{"compound": "Sc3AsTe3", "space_group": "I4132", "method": "TASK", "computed difference between the minimum direct gap and the fundamental gap with the TASK functional [eV]": 0.00}